Calculated properties

Compound & Case & Functional & Remark & Core-level Hf 4f7/2 binding-energy shift (relative to the substrate's own line) [eV] \\
\hline
hydroxylated monoclinic HfO2(001), with 7.6 bridging OH per nm² & surface Hf atom (bonded to 6 O, and to F of the adsorbate; 1.1 Å below the adsorbate-free surface's top heavy atom) beside intact adsorbed MoF6, coverage 0.95 per nm² & PBEsol ΔSCF on r²SCAN+rVV10 geometries & its lab check passed, but had no case like this; at best metastable, as a reacted form is lower; less sure for a transition metal in a compound & 0.42 \\